First-principles data

TiZrHf₂N₄ in #156 by WC -> density of states within about 0.2 eV of the Fermi level 0.290 states/eV per atom
In₄SbN₃ in #221 by HSE06 (remark: doubtful: the k-mesh, or the interpolation on it, may be too coarse) -> density of states within about 0.2 eV of the Fermi level 0.224 states/eV per atom
SnGe₃ in #115 by LDA -> density of states within about 0.2 eV of the Fermi level 0.058 states/eV per atom
InLuYO₂ in #107 by rev-vdW-DF2 -> density of states within about 0.2 eV of the Fermi level 0.444 states/eV per atom
CoIrSr₂Si₂ in #115 by HSE12s -> density of states within about 0.2 eV of the Fermi level 0.416 states/eV per atom
Ga₄Li₅ in #164 by LDA (VWN) -> density of states within about 0.2 eV of the Fermi level 0.136 states/eV per atom
In₂ZnLaCd in #107 by r2SCAN -> density of states within about 0.2 eV of the Fermi level 0.257 states/eV per atom, Drude plasma energy (mean over directions) 3.941 eV, Drude plasma energy (in the basal plane) 4.496 eV, Drude plasma energy (along c) 2.481 eV, resistivity times mean free path, ρλ (mean over directions) 24.73 10⁻¹⁶ Ω m², resistivity times mean free path, ρλ (in the basal plane) 20.33 10⁻¹⁶ Ω m²
AuGe₂SiP₄ in #42 by PBEsol (remark: doubtful: the cell's symmetry or starting geometry may have kept it from a lower structure) -> density of states within about 0.2 eV of the Fermi level 0.321 states/eV per atom
Ni₂Gd₂Si₅Ge in #38 by HSE06 -> density of states within about 0.2 eV of the Fermi level 0.223 states/eV per atom, spin polarisation near the Fermi level 8.25 %, largest spin moment on one atom 7.097 μB
vanadium diselenide in #194, same cell size and shape as VS₂ by rVV10 -> density of states within about 0.2 eV of the Fermi level 0.492 states/eV per atom, spin polarisation near the Fermi level -24.03 %, largest spin moment on one atom 0.701 μB
indium monotelluride in #225, +2.4% (111) biaxial strain, out-of-plane dimension fixed by HSE06 (remark: doubtful: the k-mesh, or the interpolation on it, may be too coarse) -> density of states within about 0.2 eV of the Fermi level 0.486 states/eV per atom, mean Fermi velocity 9.306 10⁵ m/s
CuMoCo in #129, same cell size and shape as TiMoCu by r2SCAN -> density of states within about 0.2 eV of the Fermi level 0.756 states/eV per atom